A surface Ru atom (bonded to 9 Ru, and to N and C of the adsorbate; 0.1 Å above the adsorbate-free surface's top heavy atom) beside intact adsorbed imidazole on bare Ru(0001) (coverage 0.99 per nm²) was studied in PBEsol ΔSCF on r²SCAN+rVV10 geometries (remark: its lab check passed, but had no case like this), where its binding energy of the Ru 3d5/2 photoemission line (zero at the Fermi level, calibrated using one measured line) equals 279.83 eV and its Ru 3d5/2 BE shift from the substrate signal equals -0.17 eV.